We ran r²SCAN + spin-orbit coupling on Mg3PN (No. 127) and found that its r2SCAN+SOC band gap is 1.96 eV.